{"formula": "cubic BN (F-43m) with Ge on 3.12% of the N sites (2.7×10²¹ cm⁻³)", "case": "periodic array of neutral dopants, at the undoped r2SCAN lattice, site symmetry 3m, no spin-orbit coupling", "xc": "r²SCAN", "remark": "not checked against measurements; another form is close in energy, and other methods may prefer it", "CBM weight on Ge [%]": 3.9, "exchange splitting of the conduction band minimum (minority minus majority spin) [eV]": 0.035}
{"formula": "surface reaction RuF₅* → RuF₄* + F* on the (110) face of CsCl-type RuSi with mixed Ru–Si termination and 3.1 preadsorbed N(CH₃)₂ per nm²", "case": "A = 0.97 nm²", "xc": "harmonic transition-state theory on optB88-vdW//rev-vdW-DF2", "remark": "the same calculation in rev-vdW-DF2 missed its lab check on clean surfaces' barriers; an adsorbed state may be short-lived; the saddle has no imaginary mode on a rigid slab; may be too fast, as any rise to the separated fragments isn't counted", "200 °C forward rate constant, log10(k/s⁻¹)": 10.6, "300 °C forward rate constant, log10(k/s⁻¹)": 10.9, "400 °C forward rate constant, log10(k/s⁻¹)": 11.2}
{"formula": "SiClI adsorbed on tetragonal MoSi₂(110) with mixed Mo/Si termination", "xc": "rev-vdW-DF2", "remark": "some starts fell apart, so it may be short-lived", "shortest interfacial Cl–Mo bond, adsorbate Cl to surface Mo [Å]": 2.48, "shortest interfacial Si–Mo bond, adsorbate Si to surface Mo [Å]": 3.09, "adsorbate Cl–Si bond length [Å]": 2.41}
{"formula": "the reaction Ru(hfac)2(CO)2* → Ru(CF3C(O)CC(CF3)O)(hfac)(CO)2* + H* on Ru(0001) precovered with 0.6 hfac per nm²", "case": "1.59 nm² cell, hfac: hexafluoroacetylacetonate", "xc": "r2SCAN+rVV10//rev-vdW-DF2", "remark": "the same calculation in rev-vdW-DF2 missed its lab check on clean surfaces' barriers; any barrier to entering the layer is left out", "transition-state energy referenced to the vapour-phase reactant [eV]": -3.55}
{"formula": "Pd(C₂O₄)₂²⁻ ion in water solution", "case": "square planar, singlet, ligand bound by 4 carboxyl O; ligand, in any protonation state: oxalate", "xc": "ωB97M-V/SMD//B3LYP-D4 with no outer waters", "WBI(Pd–O_carboxyl)": 0.34}
{"formula": "carbon (C)", "sg": "Fd3̄m", "case": "complex formed by a substitutional silicon atom and a substitutional nitrogen atom (SiC–NC), charge 0, spin 1/2, about Cs symmetry, nucleus: C with 4 C at 1.53 to 1.55 Å, 2.34 Å from the atom with the most spin, mean of 2 alike", "xc": "r2SCAN on HSE06 geometries", "remark": "in a test radical the isotropic part was over 25% off the all-electron value", "A_iso(¹³C) [MHz]": 41.3, "anisotropic ¹³C HFC A_aniso (A∥ = A_iso + 2A_aniso) [MHz]": 3.39}
{"formula": "osmium (Os)", "sg": "P6₃/mmc", "case": "substitutional iridium atom (IrOs)", "xc": "r²SCAN", "Bader charge on Ir [e]": -0.33, "local magnetic moment on Ir [μ_B]": 0, "relaxation volume [Å³]": 0.1, "minimum Ir-Os distance [Å]": 2.68}
{"formula": "intermediate in the gas-phase ligand metathesis Hf(CH₃O)₂(CH₃)₂ + Al(CH₃)₃ → Hf(CH₃O)(CH₃)₃ + Al(CH₃O)(CH₃)₂", "case": "on the singlet surface, new bonds made with the old ones still present", "xc": "r2SCAN-D4//ωB97X-D3(BJ)", "remark": "not checked against measurements", "H_rel (298 K, separated reactants as zero) [kJ mol⁻¹]": -108.7}
{"formula": "a single Mg adatom on Al(110)", "xc": "transition-state theory on RPBE with r2SCAN+rVV10's prefactor", "remark": "the same calculation in r2SCAN+rVV10 missed its lab check on barriers", "site-to-site jump frequency per path along the easiest direction at 25 °C [s⁻¹]": 3.2e+07, "site-to-site jump frequency per path along the easiest direction at 100 °C [s⁻¹]": 3.3e+08, "site-to-site jump frequency per path along the easiest direction at 250 °C [s⁻¹]": 4.8e+09, "site-to-site jump frequency per path along the easiest direction at 400 °C [s⁻¹]": 2.1e+10}
{"formula": "reaction of [VO(H₂O)₅]²⁺ with HPO₄²⁻ in water to give [VO(HPO₄)(H₂O)₄] and H₂O", "case": "ligand, in any protonation state: phosphate", "xc": "PBE0-D3(BJ)/SMD//B3LYP-D4 with no outer waters", "remark": "the same calculation in ωB97M-V/SMD missed its lab check; the method's mean absolute error on like measurements is 10.0 log units", "lg K for complex formation at 25 °C": 21.5}
{"formula": "Mg-substituted wurtzite GaN, 18.8% on cation sites, with 6.25% of N sites vacant to compensate", "case": "fully relaxed, one Ga₃₉Mg₉N₄₅ SQS, uniform switching through the layered hexagonal (P6_3/mmc) structure", "xc": "r2SCAN+rVV10", "remark": "not checked against measurements; a structure wasn't relaxed in its final electronic state; a structure has almost no gap, so the k-mesh may be too coarse", "polarization switching barrier [meV per formula unit]": 317.6, "ΔE between final and initial polarization states, E_final − E_initial, with dopants kept on their original sites [meV per formula unit]": 4.7}
{"formula": "ordered Mg₀.₅Zn₀.₅Se", "sg": "P4̄m2", "case": "tin atom occupying a selenium lattice site (SnSe), alloy with an ordered atomic arrangement", "xc": "r2SCAN+rVV10", "remark": "this charge state isn't settled", "nearest-neighbor Sn-Se distance (charge state +4) [Å]": 2.79, "off-center displacement of Sn (charge state +4) [Å]": 1.80, "nearest-neighbor Sn-Se distance (charge state +3) [Å]": 2.78, "off-center displacement of Sn (charge state +3) [Å]": 1.40, "nearest-neighbor Sn-Zn distance (charge state +1) [Å]": 2.57, "off-center displacement of Sn (charge state +1) [Å]": 0.54}
{"formula": "sinoite (disilicon dinitride oxide)", "case": "complex formed by a nitrogen antisite on the oxygen site and an aluminum atom occupying a silicon lattice site (NO–AlSi), charge 0, spin 1, about C1 symmetry, nucleus: Si with 4 N at 1.69 to 1.75 Å, 1.75 Å from the atom with the most spin", "xc": "HSE06", "remark": "the isotropic part lacks core polarization", "²⁹Si principal hyperfine coupling constant (smallest in magnitude) [MHz]": 23.9, "median-magnitude eigenvalue of A(²⁹Si) [MHz]": 25.4, "largest-magnitude principal component of A(²⁹Si) [MHz]": 25.5}
{"formula": "N(CH₃)₃* → CH₃N(CH₂)CH₃* + H* on Al/Cu-terminated θ-CuAl₂(101)", "xc": "rev-vdW-DF2", "remark": "this method missed its lab check", "energy barrier for the surface reaction from the adsorbed initial state [eV]": 1.56, "transition-state energy referenced to the vapour-phase reactant [eV]": 0.52}
{"formula": "AlGaSe₂Te monolayer (α-In₂Se₃ type, Se-Al-Te-Ga-Se bottom to top)", "case": "relative to the polar form with its fourfold metal at the bottom, polarity-reversed form, own relaxed lattice", "xc": "PBEsol", "remark": "not checked against measurements; rough, as the gap is nearly or fully closed; the gap closes away from the polar form, so it's sensitive to the k-mesh; the polar form is unstable", "relative energy with respect to the polar structure [meV per 5-atom cell]": -380.62}
{"formula": "gaseous Al(iPr)2", "case": "name: diisopropylaluminium", "xc": "binary-encounter-Bethe (BEB) theory on G0W0 levels//ωB97X-D3(BJ)", "remark": "this method missed its lab check", "maximum of the total ionization cross section σ_ion(E) for electron collisions [Å²]": 22.3}
{"formula": "the aqueous oxidation of the Si-Ge bond of SiH2(GeH3)-GeH3 (a cluster model of SiGe) by H2O2", "case": "2 further explicit waters, etchant at 1 mol/L, an alternative to the lowest path found, one-step oxidation", "xc": "r2SCAN-D4/SMD//B3LYP-D4", "remark": "this method missed its lab check; ωB97M-V's barriers for Ge and SiGe are far above those from measured etch rates", "Gibbs free energy barrier at 25 °C (largest rise from the reactants or any preceding minimum) [kJ mol⁻¹]": 91.8}
{"formula": "the reactant complex of the gas-phase abstraction RhH(CO)4 + Br → Rh(CO)4 + HBr", "case": "doublet", "xc": "PBE0-D3(BJ)//ωB97X-D3(BJ)", "remark": "not checked against measurements", "H_rel (298 K, separated reactants as zero) [kJ mol⁻¹]": -73.2}
{"formula": "short-circuited TiN(111)/Pca2_1-ZrO₂(001)/TiN(111) heterostructure with each electrode terminated by its Ti plane", "case": "8 cation planes thick, rock-salt TiN strained to fit the film, abrupt single-domain model, polarization counted from cubic fluorite, with 1/2 F added for each outermost cation at its top interface, polarized away from the top interface", "xc": "RPBE on r2SCAN+rVV10 geometries", "remark": "not checked against measurements; includes any change in the interface's reconstruction", "energy change from the stoichiometric interface (relative to F2 at 0 K, uncorrected) [eV per F added]": -3.93}
{"formula": "chlorinated rutile TiO2(110), with 2.6 terminal Cl and 2.6 bridging Cl per nm²", "case": "surface Ti atom (bonded to 5 O and Cl; 2.7 Å below the adsorbate-free surface's top heavy atom) beside reacted F2 (split into 2 × F (on Ti)), θ = 0.87 nm⁻²", "xc": "HSE06 ΔSCF on r2SCAN+rVV10 geometries", "remark": "its lab check passed, but had no case like this; its calibration, in a metal, may not carry over; other products may be lower; less sure, as electrons probably drifted into a level that the hole pulls down; less sure for a transition metal in a compound", "E_B(Ti 2p3/2) (adsorbate-free surface E_vac = 0, calibrated to one experimental line) [eV]": 464.47}
{"formula": "conversion of adsorbed HfF and H into adsorbed Hf and HF on Si-terminated HfSi(210) (axes b < c < a)", "xc": "RPBE//rev-vdW-DF2", "remark": "a lower minimum lies just before the saddle", "E_TS − E_IS, with the reactants adsorbed separately as the initial state [eV]": 2.62}
{"formula": "N vacancy near the interface of Si₃N₄ deposited on the polar faces of Al₀.₂₅Ga₀.₇₅N", "case": "depth 1.4 Å into Al₀.₂₅Ga₀.₇₅N from interface 1 (metal-face Al₀.₂₅Ga₀.₇₅N(0001)/Si₃N₄ interface), bonded to 4 Ga", "xc": "HSE06", "remark": "one site in one model", "net spin moment, q = -1 [μ_B]": 0.00, "nearest Ga–Ga spacing across the vacancy for q = -1 [Å]": 2.59}
{"formula": "SnSe₂(1L)/In₂Te₃(1L) stack (polar In₂Te₃, α-In₂Se₃ prototype)", "case": "30°-twisted 2×2-on-√3×√3 heterostructure, misfit strain in the polar layer, its octahedral side in contact, its dipole directed away from SnSe₂", "xc": "optB86b-vdW", "remark": "not checked against measurements", "out-of-plane electrostatic potential difference Δφ, vacuum above minus below [V]": -0.934}
{"formula": "gaseous RuOBrF3", "xc": "ωB97X-D3(BJ)", "total dipole moment [D]": 2.28}